r2SCAN+rVV10 run on α-cristobalite SiO2(101) surface with 4.9 single silanol groups per nm², band of the symmetric C-H stretch of CH3 bonded to N (4 modes per cell) at the reacting site after the step O-SiMe3* + SiH(NMe2)3 → O-SiH(NMe2)2* + SiMe3(NMe2) (earlier: SiMe3(NMe2) binds at O-H and loses NMe2 as HNMe2), 1.6 nm² surface cell (remark: such values missed their lab check in r2SCAN+rVV10; the product may have lower forms) finished: harmonic vibrational frequency of the band's lowest mode = 2962 1/cm, harmonic frequency ω of the band's highest-frequency mode = 2976 1/cm, harmonic wavenumber ν̃ probed by a surface-normal electric field = 2971 1/cm, harmonic frequency for in-plane polarization = 2966 1/cm